Simulation summary

Formula	System	Method	Remark	Result
o-Hf0.5Zr0.5O2(100) on a-SiO2	interstitial H (charge -1; 3.4 Å into the orthorhombic Hf0.5Zr0.5O2 from the interface; nearest its centre are H at 0.0 Å, Zr at 2.0 Å and Hf at 2.0 Å) in a stack	PBEsol on HSE06 geometries	atoms' shifts narrowly missed their lab check; one small model of the interface; the alloy is an ordered stand-in	defect-induced initial-state Hf 4f CLS of a single atom at 3.3 Å from the centre of the defect -0.08 eV; defect-induced initial-state O 1s CLS of a single atom at 3.5 Å from the centre of the defect -0.27 eV; defect-induced initial-state O 1s CLS of a single atom at 3.7 Å from the centre of the defect -0.35 eV
amorphous SiO2 capped with amorphous HfO2	O vacancy (charge 0; 5.5 Å into the amorphous HfO2 from the interface; nearest its centre are Hf at 2.0 Å, Hf at 2.1 Å and Hf at 2.2 Å) in a stack	PBEsol on HSE06 geometries	atoms' shifts narrowly missed their lab check; one small model of the interface	defect-induced initial-state Hf 4f CLS of a single atom at 2.0 Å from the centre of the defect -0.12 eV; defect-induced initial-state Hf 4f CLS of a single atom at 2.1 Å from the centre of the defect -0.34 eV; defect-induced initial-state Hf 4f CLS of a single atom at 2.2 Å from the centre of the defect -0.04 eV; defect-induced initial-state O 1s CLS of a single atom at 2.4 Å from the centre of the defect 0.23 eV; defect-induced initial-state O 1s CLS of a single atom at 2.6 Å from the centre of the defect 0.13 eV; defect-induced O 1s XPS binding energy shift in the initial-state approximation for the one atom of the lower-valued of 2 types located 2.7 Å from the center of the defect -0.03 eV
HfO2/SiO2 (both amorphous) between (001)-oriented TiN electrodes with O added at an areal density of 1.7 nm⁻²	H on O's site (2.1 Å into the amorphous HfO2 from the electrode's outer plane; nearest its centre are H at 0.0 Å, Hf at 2.0 Å and Hf at 2.1 Å) in a stack	PBEsol on r2SCAN geometries	atoms' shifts narrowly missed their lab check; one small model of the interface	defect-induced initial-state Hf 4f CLS of a single atom at 2.0 Å from the centre of the defect 0.49 eV; defect-induced initial-state Hf 4f CLS of a single atom at 2.1 Å from the centre of the defect 0.07 eV; defect-induced initial-state Ti 2p CLS of a single atom at 2.2 Å from the centre of the defect -0.28 eV; defect-induced O 1s XPS binding energy shift in the initial-state approximation for the one atom of the lower-valued of 2 types located 2.7 Å from the center of the defect 0.12 eV; initial-state contribution to the defect-induced O 1s binding-energy shift ΔEB of an individual atom 2.7 Å from the defect center (algebraically higher of 2 distinct shifts at that distance) 0.23 eV; mean defect-induced chemical shift of the oxygen 1s binding energy (initial state, 2 atoms at 2.8 Å from the defect centre) 0.17 eV
amorphous In2O3 capped with amorphous HfO2	O vacancy with added 2 F (charge 0; 0.8 Å into the amorphous In2O3 from the interface; nearest its centre are F at 1.1 Å, F at 1.4 Å and In at 1.8 Å) in a stack	PBEsol on HSE06 geometries	atoms' shifts narrowly missed their lab check; one small model of the interface	defect-induced initial-state Hf 4f CLS of a single atom at 4.4 Å from the centre of the defect -0.09 eV
TiN(001)/HfO2(010)/TiN(001) heterostructure with HfO2 in the monoclinic phase	Y on Hf's site (2.8 Å into the monoclinic HfO2(010) from the electrode's outer plane; nearest its centre are Y at 0.0 Å, O at 2.1 Å and O at 2.2 Å) in a stack	PBEsol on r2SCAN geometries	atoms' shifts narrowly missed their lab check; one small model of the interface; the stack has a lower, rebuilt form	defect-induced initial-state Hf 4f CLS of a single atom at 3.5 Å from the centre of the defect 0.01 eV; mean defect-induced chemical shift of the titanium 2p binding energy (initial state, 2 atoms at 3.5 Å from the defect centre) 0.06 eV; defect-induced initial-state O 1s CLS of a single atom at 3.6 Å from the centre of the defect -0.10 eV
metal-insulator-metal stack (monoclinic HfO2(010), W(110) electrodes, O excess of 5.6 atoms/nm²)	Al on Hf's site (3.0 Å into the monoclinic HfO2(010) from the electrode's outer plane; nearest its centre are Al at 0.0 Å, O at 1.9 Å and O at 1.9 Å) in a stack	PBEsol on r2SCAN geometries	atoms' shifts narrowly missed their lab check; one small model of the interface	defect-induced Hf 4f XPS binding energy shift in the initial-state approximation for the one atom of the lower-valued of 2 types located 3.3 Å from the center of the defect -0.10 eV; initial-state contribution to the defect-induced Hf 4f binding-energy shift ΔEB of an individual atom 3.3 Å from the defect center (algebraically higher of 2 distinct shifts at that distance) 0.02 eV; defect-induced initial-state W 4f CLS of a single atom at 3.3 Å from the centre of the defect 0.03 eV; defect-induced initial-state W 4f CLS of a single atom at 3.4 Å from the centre of the defect 0.03 eV; defect-induced initial-state W 4f CLS of a single atom at 3.5 Å from the centre of the defect -0.01 eV; defect-induced initial-state O 1s CLS of a single atom at 3.5 Å from the centre of the defect -0.02 eV
HfO2/Si(001)	interstitial H (charge +1; 2.2 Å into the amorphous HfO2 from the interface; nearest its centre are H at 0.0 Å, O at 1.0 Å and O at 2.1 Å) in a stack	PBEsol on HSE06 geometries	atoms' shifts narrowly missed their lab check; one small model of the interface	defect-induced initial-state Hf 4f CLS of a single atom at 3.0 Å from the centre of the defect 0.10 eV; defect-induced initial-state O 1s CLS of a single atom at 3.0 Å from the centre of the defect 0.19 eV; defect-induced O 1s XPS binding energy shift in the initial-state approximation for the one atom of the lower-valued of 2 types located 3.1 Å from the center of the defect 0.12 eV; initial-state contribution to the defect-induced O 1s binding-energy shift ΔEB of an individual atom 3.1 Å from the defect center (algebraically higher of 2 distinct shifts at that distance) 0.20 eV; defect-induced initial-state Hf 4f CLS of a single atom at 3.1 Å from the centre of the defect 0.46 eV; defect-induced initial-state Si 2p CLS of a single atom at 3.2 Å from the centre of the defect 0.24 eV
amorphous Al2O3 capped with amorphous HfO2	interstitial H (charge +1; 4.7 Å into the amorphous HfO2 from the interface; nearest its centre are H at 0.0 Å, O at 1.0 Å and O at 1.5 Å) in a stack	PBEsol on HSE06 geometries	atoms' shifts narrowly missed their lab check; one small model of the interface	defect-induced initial-state Hf 4f CLS of a single atom at 2.7 Å from the centre of the defect 0.32 eV; defect-induced initial-state O 1s CLS of a single atom at 2.8 Å from the centre of the defect 0.08 eV; defect-induced initial-state O 1s CLS of a single atom at 2.9 Å from the centre of the defect 0.14 eV; defect-induced Hf 4f XPS binding energy shift in the initial-state approximation for the one atom of the lower-valued of 2 types located 3.0 Å from the center of the defect 0.13 eV; initial-state contribution to the defect-induced Hf 4f binding-energy shift ΔEB of an individual atom 3.0 Å from the defect center (algebraically higher of 2 distinct shifts at that distance) 0.27 eV; defect-induced O 1s XPS binding energy shift in the initial-state approximation for the one atom of the lower-valued of 2 types located 3.1 Å from the center of the defect 0.14 eV
amorphous HfO2 film on a monolayer of WSe2	Se vacancy (charge -1; spin moment 1 μB; 1.6 Å into the monolayer WSe2 from the interface; nearest its centre are W at 2.4 Å, W at 2.5 Å and W at 2.6 Å) in a stack	PBEsol on HSE06+D3(BJ) geometries	atoms' shifts narrowly missed their lab check; one small model of the interface	defect-induced initial-state Hf 4f CLS of a single atom at 3.5 Å from the centre of the defect -0.02 eV; defect-induced initial-state Se 3d CLS of a single atom at 3.5 Å from the centre of the defect -0.43 eV; mean defect-induced chemical shift of the oxygen 1s binding energy (initial state, 2 atoms at 3.6 Å from the defect centre) 0.00 eV; defect-induced initial-state W 4f CLS of a single atom at 4.1 Å from the centre of the defect -0.27 eV; mean defect-induced chemical shift of the tungsten 4f binding energy (initial state, 2 atoms at 4.2 Å from the defect centre) -0.24 eV; defect-induced initial-state O 1s CLS of a single atom at 4.2 Å from the centre of the defect -0.02 eV